First-principles data

Crystal	Case	Method	Remark	Initial-state chemical shift of the Zn 1s binding energy from its mean in the defect-free film [eV]	ΔEB(Zn 1s, initial state) with respect to the same site in the defect-free cell [eV]
gallium zinc oxide (amorphous, 1 Ga per 1 Zn)	Zn atom (bonded to 4 O; 3.80 Å from the defect) at interstitial H (charge +1; as a hydroxyl; nearest metals Ga at 2.4 Å, Ga at 2.5 Å, Ga at 2.6 Å, Zn at 2.9 Å and Zn at 3.1 Å)	DFT (r2SCAN)	not checked against measurements; a learned potential made the glass; includes a lasting rearrangement of the glass; without the cell's charged background, about 0.2 eV higher per unit of positive charge; with the core hole its sign may differ	0.12	-0.11
amorphous In-Zn oxide (In:Zn = 1:3)	Zn atom (bonded to 4 O; 2.89 Å from the defect) at an O vacancy holding two H (charge +2; as one H on metal and a hydroxyl; the missing O was bonded to 4 Zn; nearest metals Zn at 1.9 Å, Zn at 1.9 Å, Zn at 2.1 Å, Zn at 3.2 Å and Zn at 3.4 Å)	DFT (r2SCAN)	not checked against measurements; a learned potential made the glass; without the cell's charged background, about 0.2 eV higher per unit of positive charge; with the core hole its sign may differ	-0.07	0.08
non-crystalline In–Ga–Zn oxide with [In]:[Ga]:[Zn] = 2:1:2	Zn atom (bonded to 4 O; 3.17 Å from the defect) at interstitial H (charge -1; as a hydroxyl; nearest metals Zn at 2.6 Å, Zn at 2.7 Å, In at 2.7 Å, Ga at 3.0 Å and Zn at 3.2 Å)	DFT (r2SCAN)	not checked against measurements; a learned potential made the glass; it may ionize in a larger cell; metals trap two of the electrons, and in HSE06 such forms are almost never as stable as charge +1; includes a lasting rearrangement of the glass; without the cell's charged background, about 0.2 eV higher per unit of positive charge; with the core hole its sign may differ	-0.10	0.12
amorphous In-Ga-Zn oxide (In:Ga:Zn = 1:3:2)	Zn atom (bonded to 4 O; 2.44 Å from the defect) at interstitial H (charge +1; as a hydroxyl; nearest metals Zn at 2.2 Å, Zn at 2.4 Å, In at 2.6 Å, Zn at 2.6 Å and Ga at 2.9 Å)	DFT (r2SCAN)	not checked against measurements; a learned potential made the glass; without the cell's charged background, about 0.2 eV higher per unit of positive charge; with the core hole its sign may differ	0.23	0.33
indium zinc oxide (amorphous, 1 In per 5 Zn)	Zn atom (bonded to 4 O; 3.22 Å from the defect) at an O vacancy holding one H (charge +1; as H on metal; the missing O was bonded to 1 In and 3 Zn; nearest metals Zn at 2.0 Å, Zn at 2.2 Å, In at 2.6 Å, Zn at 2.7 Å and Zn at 3.2 Å)	DFT (r2SCAN)	not checked against measurements; a learned potential made the glass; without the cell's charged background, about 0.2 eV higher per unit of positive charge; with the core hole its sign may differ	0.19	-0.12
gallium zinc oxide (amorphous, 1 Ga per 2 Zn)	Zn atom (bonded to 4 O; 3.09 Å from the defect) at interstitial H (charge -1; as H on metal; nearest metals Ga at 1.6 Å, Zn at 2.9 Å, Zn at 3.1 Å, Ga at 3.2 Å and Zn at 3.4 Å)	DFT (r2SCAN)	not checked against measurements; a learned potential made the glass; usually not the lowest form at this charge; without the cell's charged background, about 0.2 eV higher per unit of positive charge; with the core hole its sign may differ	-0.08	0.03
non-crystalline In–Ga–Zn oxide with [In]:[Ga]:[Zn] = 1:1:4	Zn atom (bonded to 4 O; 3.40 Å from the defect) at an O vacancy holding one H (charge +1; as H on metal; the missing O was bonded to 2 Ga and 2 Zn; nearest metals Ga at 1.8 Å, Ga at 1.9 Å, Zn at 2.5 Å, Zn at 2.7 Å and Zn at 3.3 Å)	DFT (r2SCAN)	not checked against measurements; a learned potential made the glass; includes a lasting rearrangement of the glass; without the cell's charged background, about 0.2 eV higher per unit of positive charge; with the core hole its sign may differ	-0.10	0.01
gallium zinc oxide (amorphous, 2 Ga per 1 Zn)	Zn atom (bonded to 4 O; 3.72 Å from the defect) at an O vacancy (charge +2; the missing O was bonded to 3 Ga; nearest metals Ga at 2.7 Å, Ga at 2.7 Å, Ga at 3.3 Å, Zn at 3.3 Å and Ga at 3.3 Å)	DFT (r2SCAN)	not checked against measurements; a learned potential made the glass; without the cell's charged background, about 0.2 eV higher per unit of positive charge; with the core hole its sign may differ	-0.41	-0.14
amorphous In-Zn oxide (In:Zn = 2:1)	Zn atom (bonded to 4 O; 3.67 Å from the defect) at an O vacancy holding one H (charge +1; as H on metal; the missing O was bonded to 1 In and 2 Zn; nearest metals Zn at 1.9 Å, In at 1.9 Å, Zn at 2.4 Å, In at 3.4 Å and In at 3.5 Å)	DFT (r2SCAN)	not checked against measurements; a learned potential made the glass; without the cell's charged background, about 0.2 eV higher per unit of positive charge; with the core hole its sign may differ	-0.45	-0.15
non-crystalline In–Ga–Zn oxide with [In]:[Ga]:[Zn] = 1:3:6	Zn atom (neighbours O at 1.98, 2.02 and 2.04 Å; H at 1.67 Å; nearest metal Zn at 2.86 Å; 1.67 Å from the defect) at an O vacancy holding one H (charge -1; as H on metal; the missing O was bonded to 1 Ga and 3 Zn; nearest metals Zn at 1.5 Å, Ga at 1.7 Å, Zn at 2.0 Å, Zn at 2.3 Å and Ga at 3.4 Å)	DFT (r2SCAN)	not checked against measurements; a learned potential made the glass; metals trap two of the electrons, and in HSE06 such forms are almost never as stable as charge +1; without the cell's charged background, about 0.2 eV higher per unit of positive charge; with the core hole its sign may differ	0.70	0.31
gallium zinc oxide (amorphous, 1 Ga per 5 Zn)	Zn atom (bonded to 4 O; 3.41 Å from the defect) at interstitial H (charge +1; as a hydroxyl; nearest metals Zn at 2.5 Å, Ga at 2.5 Å, Zn at 2.5 Å, Zn at 2.6 Å and Zn at 2.7 Å)	DFT (r2SCAN)	not checked against measurements; a learned potential made the glass; without the cell's charged background, about 0.2 eV higher per unit of positive charge; with the core hole its sign may differ	0.48	0.03
non-crystalline In–Ga–Zn oxide with [In]:[Ga]:[Zn] = 3:2:1	Zn atom (bonded to 4 O; to 5 O without the defect; 3.54 Å from the defect) at interstitial H (charge -1; as H on metal; nearest metals Zn at 1.6 Å, In at 1.9 Å, In at 2.8 Å, Ga at 3.1 Å and In at 3.4 Å)	DFT (r2SCAN)	not checked against measurements; a learned potential made the glass; usually not the lowest form at this charge; includes a lasting rearrangement of the glass; without the cell's charged background, about 0.2 eV higher per unit of positive charge; with the core hole its sign may differ	-0.50	-0.19
indium zinc oxide (amorphous, 1 In per 1 Zn)	Zn atom (bonded to 4 O; 3.55 Å from the defect) at an O vacancy holding one H (charge -1; as H on metal; the missing O was bonded to 1 In and 3 Zn; nearest metals Zn at 2.2 Å, Zn at 2.2 Å, Zn at 2.2 Å, In at 2.3 Å and Zn at 2.7 Å)	DFT (r2SCAN)	not checked against measurements; a learned potential made the glass; it may ionize in a larger cell; metals trap two of the electrons, and in HSE06 such forms are almost never as stable as charge +1; without the cell's charged background, about 0.2 eV higher per unit of positive charge; with the core hole its sign may differ	-0.30	0.13
glassy InGaZnO4	Zn atom (neighbours O at 1.96, 1.99, 2.12 and 2.43 Å; H at 1.62 Å; nearest metal Ga at 2.78 Å; 1.62 Å from the defect) at an O vacancy with one H 2.1 Å away (charge -1; as H on metal; the missing O was bonded to 1 Ga and 2 Zn; the metals nearest to the vacant site are Zn at 1.4 Å, Ga at 1.6 Å, Zn at 2.8 Å, Zn at 3.4 Å and Zn at 3.6 Å)	DFT (r2SCAN)	not checked against measurements; a learned potential made the glass; metals trap two of the electrons, and in HSE06 such forms are almost never as stable as charge +1; without the cell's charged background, about 0.2 eV higher per unit of positive charge; with the core hole its sign may differ	-0.11	0.00
non-crystalline In–Ga–Zn oxide with [In]:[Ga]:[Zn] = 2:1:1	Zn atom (bonded to 5 O; 2.85 Å from the defect) at interstitial H (charge -1; as H on metal; nearest metals In at 1.8 Å, In at 2.7 Å, Zn at 2.8 Å, Zn at 2.9 Å and Zn at 3.5 Å)	DFT (r2SCAN)	not checked against measurements; a learned potential made the glass; usually not the lowest form at this charge; without the cell's charged background, about 0.2 eV higher per unit of positive charge; with the core hole its sign may differ	-0.04	0.00
non-crystalline In–Ga–Zn oxide with [In]:[Ga]:[Zn] = 4:2:3	Zn atom (bonded to 4 O; 3.39 Å from the defect) at an O vacancy with one H 3.7 Å away (charge -1; as H on metal; the missing O was bonded to 1 In, 1 Ga and 2 Zn; the metals nearest to the vacant site are Zn at 1.6 Å, In at 2.0 Å, In at 2.2 Å, Zn at 2.3 Å and Ga at 3.0 Å)	DFT (r2SCAN)	not checked against measurements; a learned potential made the glass; it may ionize in a larger cell; metals trap two of the electrons, and in HSE06 such forms are almost never as stable as charge +1; without the cell's charged background, about 0.2 eV higher per unit of positive charge; with the core hole its sign may differ	0.24	0.01
amorphous In-Ga-Zn oxide (In:Ga:Zn = 1:2:1)	Zn atom (with a share of the trapped electrons; neighbours O at 1.97, 2.02 and 2.22 Å; nearest metal Ga at 2.44 Å; 2.02 Å from the defect) at an O vacancy with one H 2.4 Å away (charge -1; as H on metal; the missing O was bonded to 3 Ga; the metals nearest to the vacant site are Ga at 1.4 Å, Zn at 2.0 Å, Ga at 2.3 Å, Zn at 3.0 Å and Ga at 3.2 Å)	DFT (r2SCAN)	not checked against measurements; a learned potential made the glass; metals trap two of the electrons, and in HSE06 such forms are almost never as stable as charge +1; without the cell's charged background, about 0.2 eV higher per unit of positive charge; with the core hole its sign may differ	0.74	0.82
non-crystalline In–Ga–Zn oxide with [In]:[Ga]:[Zn] = 2:1:3	Zn atom (bonded to 4 O; 3.84 Å from the defect) at an O vacancy holding one H (charge -1; as H on metal; the missing O was bonded to 3 In and 1 Zn; nearest metals In at 2.0 Å, In at 2.1 Å, Zn at 2.4 Å, Zn at 3.2 Å and Zn at 3.2 Å)	DFT (r2SCAN)	not checked against measurements; a learned potential made the glass; it may ionize in a larger cell; metals trap two of the electrons, and in HSE06 such forms are almost never as stable as charge +1; includes a lasting rearrangement of the glass; without the cell's charged background, about 0.2 eV higher per unit of positive charge; with the core hole its sign may differ	-0.27	-0.09
non-crystalline In–Ga–Zn oxide with [In]:[Ga]:[Zn] = 5:1:3	Zn atom (bonded to 5 O; 3.41 Å from the defect) at interstitial H (charge +1; as a hydroxyl; nearest metals Ga at 2.5 Å, In at 2.6 Å, In at 2.6 Å, In at 2.9 Å and In at 3.1 Å)	DFT (r2SCAN)	not checked against measurements; a learned potential made the glass; without the cell's charged background, about 0.2 eV higher per unit of positive charge; with the core hole its sign may differ	-0.01	0.06
gallium zinc oxide (amorphous, 5 Ga per 1 Zn)	Zn atom (bonded to 5 O; 3.65 Å from the defect) at an O vacancy with one H 2.1 Å away (charge -1; as H on metal; the missing O was bonded to 3 Ga; the metals nearest to the vacant site are Ga at 1.5 Å, Ga at 1.7 Å, Ga at 2.5 Å, Ga at 3.5 Å and Zn at 3.5 Å)	DFT (r2SCAN)	not checked against measurements; a learned potential made the glass; metals trap two of the electrons; without the cell's charged background, about 0.2 eV higher per unit of positive charge; with the core hole its sign may differ	-0.46	-0.01
non-crystalline In–Ga–Zn oxide with [In]:[Ga]:[Zn] = 3:1:2	Zn atom (bonded to 4 O; 3.57 Å from the defect) at an O vacancy holding one H (charge -1; as H on metal; the missing O was bonded to 1 In and 2 Zn; nearest metals Zn at 1.8 Å, In at 1.9 Å, Zn at 1.9 Å, In at 3.1 Å and Ga at 3.5 Å)	DFT (r2SCAN)	not checked against measurements; a learned potential made the glass; it may ionize in a larger cell; metals trap two of the electrons, and in HSE06 such forms are almost never as stable as charge +1; without the cell's charged background, about 0.2 eV higher per unit of positive charge; with the core hole its sign may differ	0.10	0.06
amorphous In-Ga-Zn oxide (In:Ga:Zn = 1:1:2)	Zn atom (bonded to 4 O; 2.24 Å from the defect) at an O vacancy (charge +2; the missing O was bonded to 4 Zn; nearest metals Zn at 1.9 Å, Zn at 2.2 Å, Zn at 2.4 Å, Zn at 2.7 Å and Zn at 2.9 Å)	DFT (r2SCAN)	not checked against measurements; a learned potential made the glass; without the cell's charged background, about 0.2 eV higher per unit of positive charge; with the core hole its sign may differ	0.66	0.57
amorphous In-Ga-Zn oxide (In:Ga:Zn = 4:1:1)	Zn atom (bonded to 4 O; 3.00 Å from the defect) at an O vacancy (charge +2; the missing O was bonded to 2 In and 1 Ga; nearest metals In at 2.3 Å, Ga at 2.6 Å, In at 2.8 Å, Zn at 3.0 Å and In at 3.8 Å)	DFT (r2SCAN)	not checked against measurements; a learned potential made the glass; without the cell's charged background, about 0.2 eV higher per unit of positive charge; with the core hole its sign may differ	-0.15	0.04
non-crystalline In–Ga–Zn oxide with [In]:[Ga]:[Zn] = 2:3:1	Zn atom (neighbours O at 2.05, 2.10, 2.12 and 2.14 Å; H at 1.74 Å; nearest metal Ga at 2.87 Å; 1.74 Å from the defect) at interstitial H (charge -1; as H on metal; nearest metals Zn at 1.7 Å, Zn at 2.0 Å, In at 2.4 Å, In at 2.8 Å and Ga at 3.6 Å)	DFT (r2SCAN)	not checked against measurements; a learned potential made the glass; usually not the lowest form at this charge; includes a lasting rearrangement of the glass; without the cell's charged background, about 0.2 eV higher per unit of positive charge; with the core hole its sign may differ	0.02	0.37
indium zinc oxide (amorphous, 5 In per 1 Zn)	Zn atom (bonded to 4 O; 2.55 Å from the defect) at interstitial H (charge -1; as a hydroxyl; nearest metals Zn at 2.5 Å, Zn at 2.7 Å, In at 2.8 Å, In at 2.8 Å and In at 2.9 Å)	DFT (r2SCAN)	not checked against measurements; a learned potential made the glass; it may ionize in a larger cell; metals trap two of the electrons, and in HSE06 such forms are almost never as stable as charge +1; without the cell's charged background, about 0.2 eV higher per unit of positive charge; with the core hole its sign may differ	0.28	0.12
indium zinc oxide (amorphous, 1 In per 2 Zn)	Zn atom (bonded to 4 O and 1 H; to 5 O without the defect; 2.15 Å from the defect) at an O vacancy holding one H (charge +1; as H on metal; the missing O was bonded to 1 In and 3 Zn; nearest metals Zn at 1.7 Å, Zn at 2.0 Å, Zn at 2.3 Å, In at 2.8 Å and In at 3.1 Å)	DFT (r2SCAN)	not checked against measurements; a learned potential made the glass; includes a lasting rearrangement of the glass; without the cell's charged background, about 0.2 eV higher per unit of positive charge; with the core hole its sign may differ	0.45	0.25